Calculated properties

Formula & Space group & System & Functional & Result & observed \\
\hline
C₁₄H₄S₁₂ & P1̄ & external pressure of 6 GPa & HSE06+D3 & computed minimum vertical band gap 1.486 eV & - \\
ordered Cs₂Mg₀.₅Cd₀.₅Sn & C2/m & - & DFT-r2SCAN & atomic volume 47.3 Å³ per atom & - \\
tetragonal AgGaS₂ & - & - & SCAN0 & computed band gap 3.15 eV & band gap 2.76 eV (chalcopyrite) \\
Cu₄SnZn & P1̄ & - & DFT-r2SCAN & electronic density of states near the Fermi level (within about 0.2 eV) 0.241 states/eV per atom & - \\